compound, symmetry, system, method, result
Sn2Ge2STe3, Cm, -1% biaxial strain parallel to (010), DFT (PBE), maximum first-shell bond length around tin 3.326 Å; lattice strain Δd/d0 of the (010) planes 0.501 %
Sn2Si3Ge5, C2, -1% uniaxial strain along [100], DFT (PBEsol), maximum first-shell bond length around tin 2.634 Å; mean lateral strain ε_lat 0.250 %
CdZnSnO4, Pmma, -1.6% biaxial strain in the (001) plane, DFT (PBE), maximum first-shell bond length around tin 2.155 Å; lattice strain Δd/d0 of the (001) planes 1.894 %
AgCuAu2Sn2, Cmcm, -1.2% biaxial strain in the (001) plane, DFT (PBE), maximum first-shell bond length around tin 3.071 Å; lattice strain Δd/d0 of the (001) planes 1.303 %